DFT results

* polar orthorhombic HfO2 in Pca21, (La_Hf + Ta_Hf) complex, charge -3, spin 1/2, about C1 symmetry, nucleus: Hf with 7 O at 2.05 to 2.20 Å, 3.44 Å from the atom with the most spin: DD-PBE0 on HSE06 geometries (remark: hardly checked against measurements for such a metal; the electron may be partly the host's own; the isotropic part lacks core polarization) isotropic component of the ¹⁷⁷Hf hyperfine tensor 31.0 MHz, ¹⁷⁷Hf dipolar HFC A_dip (A∥ = A_iso + 2A_dip) -0.67 MHz